Simulation summary

tetragonal-phase Hf0.5Zr0.5O2 (P42/nmc) with substitutional nitrogen on 3.12% of the anion sublattice and 1.56% of oxygen sites left empty as compensating vacancies, Hf16Zr16O61N2 SQS supercell, one configuration, matched to the polar phase's (001) plane at -2% biaxial strain, own lowest-energy orientation; DFT-r2SCAN (remark: the same calculation in r2SCAN+rVV10 missed its lab check; the tetragonal cell is distorted, and is tetragonal only on average); average clamped static dielectric constant: 34.8; out-of-plane static dielectric constant (constant strain, c axis in plane): 49.1; lowest principal clamped static permittivity ε^S: 19.9; intermediate principal value of the clamped static dielectric tensor: 35.1; largest principal static dielectric constant at fixed strain: 49.3
interstitial H at the coincidence interface of C54 TiSi2(001) with N-terminated wurtzite AlN(000-1), area per solute 0.79 nm², commensurate at 4:9 surface cells, twist angle of 0.1°, in-plane strains of 2.5% and 1.9% in AlN, lattice axes labelled a < b < c; DFT-PBEsol (remark: the same calculation in r2SCAN missed its lab check; an idealized interface, with no sites tried inside the AlN; on the faces it's nearly two separate defects; the conductor would break within itself first; the fracture surfaces are metastable; includes a transfer of charge that parted faces wouldn't have); Rice-Wang change in work of separation per solute atom, solute on the AlN fracture surface (negative if embrittling): -2.22 eV
OsAl (Pm-3m, no. 221), Ag diffusion by exchange with a vacancy, replacing osmium, with an osmium-site vacancy as its partner; PBEsol on r2SCAN geometries (remark: not checked against measurements; an upper bound; activation energies built on it missed their lab check); migration barrier in all three dimensions: 3.17 eV; highest transition-state energy among the impurity hops, referenced to the ground-state impurity–vacancy complex: 1.90 eV
Ti on the Si sublattice at the Σ5 (210)[001] symmetric tilt GB of NiSi2 with the fluorite structure, Si substitutional site, 1.9 Å off the boundary plane, 1 solute/1.30 nm²; DFT-r2SCAN (remark: not checked against measurements); E_seg vs. substitutional solute in bulk NiSi2 (E_seg < 0: segregation favored): -0.52 eV
InAlP2 (P-4m2), Ru on In's site, in the growth that favours it most, with chemical potentials relative to the elements of -0.72 eV for Ru and -0.09 eV for In; r2SCAN with HSE06 band edges (remark: an unsure finite-size correction; not checked against measurements); formation energy at the VBM for charge state -3: 8.98 eV
Mn diffusion along the Cu(111)/Ti(0001) coincidence interface, 4:3 surface unit cells, twist angle 30°, in-plane strain in Ti of -0.6% and -0.6%; RPBE (remark: the same calculation in r2SCAN missed its lab check; an idealized interface); activation energy for migration of the Mn–vacancy pair on Cu sites along [-101]: 0.72 eV; activation energy for migration of the Mn–vacancy pair on Cu sites along [1-21]: 0.72 eV
Al (Fm-3m, no. 225), Ga diffusion by exchange with a vacancy, replacing aluminum, with an aluminum-site vacancy as its partner; DFT-r2SCAN; Ga magnetic moment at the saddle point: 0 Bohr magnetons; relaxation volume at the saddle point: 0.3 Å³; nearest gallium-aluminum distance at the transition state: 2.78 angstrom
amorphous phase of In-Ga-Zn-O with 1:4:1 cation stoichiometry, O atom (bonded to 1 In, 1 Ga and 1 Zn; 2.35 Å from the defect) at an O vacancy holding one H (charge -1; as H on metal; the missing O was bonded to 1 In, 1 Ga and 1 Zn; nearest metals Ga at 1.5 Å, In at 1.8 Å, Zn at 2.3 Å, In at 3.4 Å and Ga at 3.6 Å); HSE06 on r2SCAN geometries (remark: such values missed their lab check; a learned potential made the glass; metals trap two of the electrons, and in HSE06 such forms are almost never as stable as charge +1); ¹⁷O QCC (C_Q): 5.15 MHz